At the DFT (LDA) level, TiTaC2 (P4/mmm) shows a density of states within about 0.2 eV of the Fermi level of 0.303 states/eV per atom and a mean Fermi velocity of 6.667 10⁵ m/s.

At the revPBE+D3(BJ) level, sulfur at the iodine position (S_I) in La2Al2I (P63/mmc) (12.5% S) shows a density of states within about 0.4 eV of the Fermi level of 0.486 states/eV per atom.